Calculated properties

formula & space group & case & theory & computed minimum direct band gap [eV] \\
\hline
ordered Hf0.5Ti0.5O2 & P21 & ε = +1% along [100], all other strain components zero & GGA-PBE & 2.577 \\
3R-MoSSe & - & at 4 gigapascals & optB88-vdW & 1.760 \\
Mg3SbH3 & Pm-3m & - & HSE06@PBE & 2.358 \\
Ba2S3 & I41md & +4.5% uniaxial strain along [001] & GW (G0W0 from PBE) & 3.010 \\
BaSrPb2O6 & Imm2 & +4.5% shear strain between [100] and [010] & PBE0@PBE & 1.513 \\
WTiO5 & Pm & (001) in-plane biaxial strain of +2% & optB86b-vdW+U & 1.515 \\
ordered GaSe0.25S0.75 & P3m1 & ε_[1-100] = +1.2%, uniaxial & HSE06@PBE & 2.030 \\
SnGeSiSe6 & P2 & ε_biax = +1.6% in the (100) plane, all other strains zero & HSE06@PBE & 0.988 \\